1. orthorhombic Ag1 K2 Se4 V1 in No. 70, As incorporated on the Se sublattice, substituted fraction x = 1/16: optB88-vdW net spin moment of the cell 1 μB, largest spin moment on one atom 0.473 μB
2. monoclinic Hf1 S5 Se3 Sn3 in No. 6, two-dimensional crystal, 1L: r²SCAN+D3(BJ) hole mass (harmonic mean over directions) 0.321 m_e
3. Pt5Zn3 in Cmmm, neutral Zn-on-Pt antisite (site 1 of 3), 32-atom cell, Pt-rich: MACE-MPA-0 (machine-learned potential) formation energy 0.39 eV
4. hexagonal Mg7 Sb1 in No. 187, neutral Mg on the Sb site, simulation box of 48 atoms: DFT-PBEsol (remark: doubtful) density of states within about 0.4 eV of the Fermi level 0.434 states/eV per atom